Computed values

When the reaction WF5* → WF4* + F* (further dissociation; following WF6 → WF5* + F*; the grafted W is bonded to four Al of the surface) on bare Al(111) (1.10 nm² cell) is calculated with RPBE//r2SCAN+rVV10 (remark: not checked against measurements; the starting surface has a lower form), the activation barrier (from the start of the path) is -0.01 eV and the reverse barrier is 0.22 eV. When the etch step (*Si)2(*SiH)SiF + HF(g) + H2O(g) → (*Si)(*SiH)SiF2 + *SiH + H2O(g) (HF breaking the Si-Si back bond, with H2O as the proton's relay; doped with As; As in place of a subsurface Si, two bonds from the site) on Si(100)-(2×1), with one H on each dimer atom (1.18 nm² cell) is calculated with HSE06-D3(BJ)//r2SCAN+rVV10 (remark: r2SCAN+rVV10 missed its lab check on barriers; a lower path may exist; a state is metallic, and so sensitive to the k-mesh; for very heavy doping, and the dopant's effect is uncertain by about 0.1 eV; its electronic state is in doubt), the activation barrier (from the adsorbed state) is 1.56 eV, the transition-state energy (relative to the separated reactants) is 0.72 eV and the reverse barrier (from the adsorbed products) is 1.62 eV. We ran RPBE//r2SCAN+rVV10 on the reaction H* + H* → H2(g) (recombinative desorption) at neighbouring atoms of two dimers in one row (Ge-H and Ge-H) on H-covered Ge(001)-2×1, strained by −1.5% in its plane (2.48 nm² cell) (remark: r2SCAN+rVV10 missed its lab check on barriers) and found that its activation barrier is 1.32 eV, its reverse barrier (from the adsorbed products) is 0.01 eV and its overall barrier (largest rise from any state to a later one, desorption included) is 1.32 eV. When the reaction O-H* + O-Mg(OH)* → (O)2Mg* + H2O (condensation; following O-H* + MgCp2 → O-Mg(C5H5)* + CpH and then O-Mg(C5H5)* + H2O → O-Mg(OH)* + CpH; the grafted Mg is bonded to one O and two OH of the surface) on OH-terminated amorphous SiO2 (4.1 OH nm⁻²) (slab area 1.45 nm² per cell) is calculated with rev-vdW-DF2//r2SCAN+rVV10 (remark: not checked against measurements; one patch of a glass that a learned potential made; the starting surface has a lower form), the activation barrier is 0.08 eV, the reverse barrier (from the adsorbed products) is 0.18 eV and the overall barrier (largest rise from any state to a later one, desorption included) is 1.00 eV. When the ligand transfer F* + HBr → Br* + HF, which hands Br to a top Si atom (originally bonded to 3 N and 1 F) on β-Si3N4(0001) facet functionalized with F at 6.0/nm² and NH at 6.0/nm² (1.50 nm^2 surface supercell) is calculated with r2SCAN+rVV10 (remark: this method missed its lab check on barriers), the activation barrier (from the adsorbed state) is 2.11 eV, the transition-state energy (relative to the separated reactants) is 1.86 eV, the reverse barrier (from the adsorbed products) is 1.41 eV and the overall barrier (largest rise from any state to a later one, desorption included) is 2.11 eV. We ran ωB97M-V//r2SCAN+rVV10 on the reaction SiH4(g) → SiH3* + H* (dissociative adsorption; SiH3 goes to the Sb atom and H to the In atom) at two bonded surface atoms (bare In and bare Sb) on clean (110)-oriented InSb surface (periodic surface cell, 1.80 nm²) (remark: r2SCAN+rVV10 missed its lab check on barriers) and found that its activation barrier (from the adsorbed state) is 1.57 eV, its transition-state energy (relative to the separated reactants) is 1.22 eV, its reverse barrier is 0.49 eV and its overall barrier (largest rise from any state to a later one) is 1.57 eV. We ran RPBE//r2SCAN+rVV10 on the etch step CH3Cl(g) → CH3 (on 2 Ni) + Cl (on 4 Ni) (CH3Cl breaking its C-Cl bond) on clean Ni(100) surface (0.96 nm^2 surface supercell) (remark: not checked against measurements) and found that its activation barrier (from the adsorbed state) is 0.39 eV, its transition-state energy (relative to the separated reactants) is 0.57 eV, its reverse barrier is 1.76 eV and its overall barrier (largest rise from any state to a later one) is 0.57 eV. When the ligand transfer F* + AlCl3 → Cl* + AlFCl2, which hands Cl to a top Hf atom (originally bonded to 5 F and 1 O) on F-covered amorphous HfO2 (6.7 F atoms/nm²) (1.19 nm^2 surface supercell) is calculated with HSE06-D3(BJ)//r2SCAN+rVV10 (remark: r2SCAN+rVV10 missed its lab check on barriers; a higher saddle may lie on the way; one patch of a glass that a learned potential made; the barrier may be largely the molecule's release from another site; the saddle may be that of another motion; the surface is metastable, as it has a lower form), the activation barrier (from the adsorbed state) is 0.55 eV, the transition-state energy (relative to the separated reactants) is -1.69 eV, the reverse barrier (from the adsorbed products) is 0.45 eV and the overall barrier (largest rise from any state to a later one, desorption included) is 2.22 eV. When the reaction SiH2Cl2(g) → SiHCl2* + H* (dissociative adsorption; SiHCl2 goes to the Sn atom and H to the Ge atom) at the two atoms of one dimer (bare Ge and bare Sn) on Ge(001)-(2×1) with all other surface sites capped by H (periodic surface cell, 2.56 nm²) is calculated with HSE06-D3(BJ)//r2SCAN+rVV10 (remark: r2SCAN+rVV10 missed its lab check on barriers; one fragment hasn't reached its own site; the saddle may be that of another motion), the activation barrier (from an intermediate) is 0.62 eV, the transition-state energy (relative to the separated reactants) is -0.07 eV and the overall barrier (largest rise from any state to a later one) is 0.62 eV. We ran rev-vdW-DF2//r2SCAN+rVV10 on the reaction O-H* + AlCl3 → O-AlCl2* + HCl (first ligand exchange) on anatase TiO2(001) surface hydroxylated with 4.7 singly coordinated (terminal) OH per nm² (periodic surface cell, 1.28 nm²) (remark: r2SCAN+rVV10 missed its lab check on barriers) and found that its activation barrier (largest rise from a minimum to a saddle) is 0.91 eV, its transition-state energy (relative to the separated reactants) is -1.09 eV and its reverse barrier (from an intermediate) is 0.62 eV. We ran RPBE//r2SCAN+rVV10 on the etch step *Ni + *Br → NiBr(g) (the Ni is an adatom, and takes Br from the terrace) on Br-covered NiAl(110) (1.1 Br/nm² on the terrace) (0.92 nm^2 surface supercell) (remark: not checked against measurements; another form of the site takes a further ligand with no barrier) and found that its activation barrier is -0.02 eV and its reverse barrier (from the adsorbed products) is 0.46 eV. When the reaction Ge2H6(g) → GeH3* + GeH3* (dissociative adsorption) at the two atoms of one dimer (bare Si and bare Si) on otherwise H-covered Si0.75Ge0.25(001)-2×1 (2.41 nm² cell) is calculated with r2SCAN+rVV10 (remark: this method missed its lab check on barriers; a lower path may exist; a structure isn't fully relaxed; one random arrangement of the alloy), the activation barrier (from the adsorbed state) is 0.86 eV, the transition-state energy (relative to the separated reactants) is 0.35 eV and the overall barrier (largest rise from any state to a later one) is 0.86 eV. When the reaction N-H* + BCl3 → N-BCl2* + HCl (first ligand exchange) on AlN(10-10) with every surface Al capped by one NH2 and every surface N by one H (slab area 0.93 nm² per cell) is calculated with rev-vdW-DF2//r2SCAN+rVV10 (remark: r2SCAN+rVV10 missed its lab check on barriers), the activation barrier (from the adsorbed state) is 0.24 eV, the transition-state energy (relative to the separated reactants) is -1.36 eV and the reverse barrier (from an intermediate) is 0.20 eV. When the reaction Et* → CH2=CH2* + H* (ligand's decomposition on a metal; following C2H6 → Et* + H) on Ir(111) clean surface (periodic surface cell, 1.02 nm²) is calculated with rev-vdW-DF2//r2SCAN+rVV10, the activation barrier is 0.50 eV and the reverse barrier (from an intermediate) is 0.57 eV. We ran HSE06-D3(BJ)//r2SCAN+rVV10 on the etch step *Zr + *OH + HBr(g) → *Zr-Br + H2O(g) (HBr turning OH into H2O; once the site has reacted with 1 HBr) on monoclinic ZrO2 (001) surface without adsorbates (supercell cross-section 1.07 nm²) (remark: not checked against measurements; a lower path may exist; the barrier may be largely the molecule's release from another site; the path doesn't form the gaseous product; the surface is metastable, as it has a lower form) and found that its activation barrier (from the adsorbed state) is 0.72 eV and its transition-state energy (relative to the separated reactants) is 0.17 eV. We ran rev-vdW-DF2//r2SCAN+rVV10 on the reaction NH2* + H2O → OH* + NH3 (surface group's replacement) on amorphous Si2N2O with 1.7 NH2, 3.4 OH and 3.4 NH per nm² (slab area 1.18 nm² per cell) (remark: not checked against measurements; its edge-sharing tetrahedra may be unusually reactive; one patch of a glass that a learned potential made) and found that its activation barrier (from the adsorbed state) is 1.15 eV, its transition-state energy (relative to the separated reactants) is 0.32 eV and its reverse barrier (from the adsorbed products) is 0.79 eV.